According to the study of adsorption in HSE06 (starting from r2SCAN's structures), the (100) surface plane of ZnIn₂SnP₄ (I4̄) has an adsorption energy of O by HSE06 of 0.12 eV, an adsorption energy of S by HSE06 of -1.25 eV and an adsorption energy of O less that of S by HSE06 of 1.37 eV.
At the the study of adsorption in HSE06 (starting from r2SCAN's structures) level, the (101̄4) surface plane of Ti₂CN (R3̄m) shows an adsorption energy of O by HSE06 of 0.41 eV.
According to the study of adsorption in HSE06 (starting from r2SCAN's structures), the (211) surface plane of Nb₃Pd (Pm3̄n) has an adsorption energy of O by HSE06 of -2.949 eV.
According to the study of adsorption in HSE06 (starting from r2SCAN's structures), the (112) surface plane of Sc₃AlC₄ (Immm) has an adsorption energy of O by HSE06 of -2.484 eV.
At the the study of adsorption in HSE06 (starting from r2SCAN's structures) level, the (100) surface plane of rock salt thorium mononitride shows an adsorption energy of O by HSE06 of -1.371 eV.
At the the study of adsorption in HSE06 (starting from r2SCAN's structures) level, the (110) surface of ScNi2Ge (Fm-3m) shows an adsorption energy of O by HSE06 of -1.897 eV.
At the the study of adsorption in HSE06 (starting from r2SCAN+rVV10's structures) level, the (102) surface of AgMg2InTe4 (I-42m) shows an adsorption energy of O by HSE06 of 0.99 eV, an adsorption energy of S by HSE06 of 0.26 eV and an adsorption energy of O less that of S by HSE06 of 0.73 eV.
According to the study of adsorption in HSE06 (starting from r2SCAN+rVV10's structures), the (100) surface of defect chalcopyrite ZnGa2Te4 (I-4) has an adsorption energy of O by HSE06 of 1.68 eV, an adsorption energy of S by HSE06 of 0.13 eV and an adsorption energy of O less that of S by HSE06 of 1.55 eV.
According to the study of adsorption in HSE06 (starting from r2SCAN's structures), the (101̄4) surface plane of Sc₂GeSe (R3̄m) has an adsorption energy of O by HSE06 of -0.663 eV.
According to the study of adsorption in HSE06 (starting from r2SCAN+rVV10's structures), the (111) surface of Sc10Se19 (P42/n) has an adsorption energy of O by HSE06 of 0.00 eV, an adsorption energy of S by HSE06 of 0.33 eV and an adsorption energy of O less that of S by HSE06 of -0.32 eV.
According to the study of adsorption in HSE06 (starting from r2SCAN's structures), the (001) surface plane of SmNbSi (P4/nmm) (slab: large) has an adsorption energy of O by HSE06 of -1.434 eV.
At the the study of adsorption in HSE06 (starting from r2SCAN's structures) level, the (0001) surface plane of Bi₂Sn₃Te₆ (R3̄m) shows an adsorption energy of O by HSE06 of 2.21 eV, an adsorption energy of S by HSE06 of 1.03 eV and an adsorption energy of O less that of S by HSE06 of 1.18 eV.
According to the study of adsorption in HSE06 (starting from r2SCAN's structures), the (100) surface plane of rock salt zirconium mononitride (Fm3̄m) has an adsorption energy of O by HSE06 of -0.834 eV.
According to the study of adsorption in HSE06 (starting from r2SCAN+rVV10's structures), the (110) surface plane of chalcopyrite zinc silicon arsenide (I4̄2d) has an adsorption energy of O by HSE06 of 0.36 eV, an adsorption energy of S by HSE06 of -0.14 eV and an adsorption energy of O less that of S by HSE06 of 0.50 eV.
At the the study of adsorption in HSE06 (starting from r2SCAN+rVV10's structures) level, the (010) surface plane of HgZn₂Se₃ (Cc) shows an adsorption energy of O by HSE06 of 2.57 eV, an adsorption energy of S by HSE06 of 0.94 eV and an adsorption energy of O less that of S by HSE06 of 1.63 eV.
At the the study of adsorption in HSE06 (starting from r2SCAN+rVV10's structures) level, the (001) surface of chalcopyrite ZnSnAs2 (I-42d) shows an adsorption energy of O by HSE06 of 1.06 eV, an adsorption energy of S by HSE06 of -0.19 eV and an adsorption energy of O less that of S by HSE06 of 1.254 eV.
At the the study of adsorption in HSE06 (starting from r2SCAN's structures) level, the (0001) surface of Hf3Al4C6 (R-3m) shows an adsorption energy of O by HSE06 of 1.235 eV.
According to the study of adsorption in HSE06 (starting from r2SCAN's structures), the (131) surface of ScZr5N6 (C2/m) has an adsorption energy of O by HSE06 of -0.898 eV.
At the the study of adsorption in HSE06 (starting from r2SCAN+rVV10's structures) level, the (112̄0) surface plane of HgGa₄Sb₄Te (R3m) shows an adsorption energy of O by HSE06 of 0.92 eV, an adsorption energy of S by HSE06 of -0.19 eV and an adsorption energy of O less that of S by HSE06 of 1.11 eV.
According to the study of adsorption in HSE06 (starting from r2SCAN's structures), the (20-1) surface of AgAuSe (C2/m) has an adsorption energy of O by HSE06 of 2.71 eV, an adsorption energy of S by HSE06 of 1.05 eV and an adsorption energy of O less that of S by HSE06 of 1.65 eV.
At the the study of adsorption in HSE06 (starting from r2SCAN's structures) level, the (110) surface plane of zinc polonide (F4̄3m) shows an adsorption energy of O by HSE06 of 2.16 eV, an adsorption energy of S by HSE06 of 0.56 eV and an adsorption energy of O less that of S by HSE06 of 1.60 eV.
According to the study of adsorption in HSE06 (starting from r2SCAN+rVV10's structures), the (110) surface plane of zinc telluride has an adsorption energy of O by HSE06 of 2.19 eV, an adsorption energy of S by HSE06 of 0.86 eV and an adsorption energy of O less that of S by HSE06 of 1.33 eV.
At the the study of adsorption in HSE06 (starting from r2SCAN+rVV10's structures) level, the (310) surface plane of AgCdGaTe₃ (C222₁) shows an adsorption energy of O by HSE06 of 1.71 eV, an adsorption energy of S by HSE06 of 0.61 eV and an adsorption energy of O less that of S by HSE06 of 1.102 eV.
According to the study of adsorption in HSE06 (starting from r2SCAN+rVV10's structures), the (112̄0) surface plane of CuPt-ordered Ga₂AsP has an adsorption energy of O by HSE06 of 0.88 eV, an adsorption energy of S by HSE06 of 0.00 eV and an adsorption energy of O less that of S by HSE06 of 0.88 eV.